Computed values

Rb4OBr2 (100) (I4/mmm) (slab thickness = 10.8 Å) was studied in PBEsol+D3, where its IP equals 1.98 eV.
A neutral V_Pd center (site 4 of 7) in Pd13Ag3 (Amm2) (palladium-rich, 32 atoms/cell) was studied in TM (remark: doubtful: it includes the strain energy of another functional's geometry), where its energy of formation equals 1.69 eV.
Sb substituting for Se in Sc4SeTe5 (C2/m) (1 in 4) was studied in DFT-HSE06, where its density of states N(E) averaged over approximately EF ± 0.4 eV equals 0.170 states/eV per atom.
Sc2PBi (11-20) (R3m) (slab thickness = 5.6 Å) was studied in MS0, where its density of states N(E) averaged over approximately EF ± 0.2 eV equals 0.723 states/eV per atom.
Within PET-OMat-S (machine-learned potential), Ca2MgNi2 (100) (Immm) (slab thickness = 6.2 Å) is found to have a surface energy of 0.89 J/m^2.
TiCoGeSi (100) (Pmn2_1) (slab thickness = 3.8 Å) was studied in r2SCAN+rVV10, where its calculated electronic band gap equals 0.00 eV.
NbO (Pm-3m) was studied in DFT (LDA), where its density of states N(E) averaged over approximately EF ± 0.4 eV equals 0.390 states/eV per atom.
Within DFT-PBEsol, MnSn (10-10) (P6/mmm) (slab thickness = 16.9 Å) is found to have a density of states N(E) averaged over approximately EF ± 0.2 eV of 0.659 states/eV per atom, a spin polarisation near the Fermi level of -15.18 % and a largest local magnetic moment (spin contribution) of 2.555 μB.